Calculated properties

Sn2CaK2S4 (C2/m) by r²SCAN+rVV10 -> electron effective mass m* 0.49 m_0
YTbGeBr2 (P3m1) by r²SCAN+rVV10 -> electron effective mass m* 0.31 m_0